[DFT-r2SCAN] a-InGaZnO₄ obtained at a quenching rate of 270 K ps⁻¹, O atom (bonded to 3 Ga; to 3 Ga and 1 Zn without the defect; 3.71 Å from the defect) at an O vacancy holding two H (charge +2; as one H on metal and a hydroxyl; the missing O was bonded to 2 Ga and 1 Zn; nearest metals Ga at 1.8 Å, Zn at 1.9 Å, Ga at 2.4 Å, In at 2.8 Å and Zn at 3.6 Å) (remark: such values missed their lab check; a learned potential made the glass; includes a lasting rearrangement of the glass; the sign means little, as η is near 1): ¹⁷O quadrupole coupling constant (C_Q) = -4.29 MHz, EFG asymmetry parameter η = 0.93